DFT results

| formula | symmetry | functional | density [g/cm³] | energy above competing phases [meV/atom] | cohesive energy [eV/atom] |
|---|---|---|---|---|---|
| Ac3AuO6 | P2/m | r2SCAN meta-GGA | 9.51 | -30 | 5.98 |
| Cs2HgSe2 | Pbam | r2SCAN+rVV10 | 5.19 | -37 | 2.59 |
| U2Ca3O9 | C2/c | r2SCAN+rVV10 | 5.84 | 129 | 6.53 |
| TaSrSbO6 | P-6c2 | r2SCAN meta-GGA | 6.13 | 59 | 5.89 |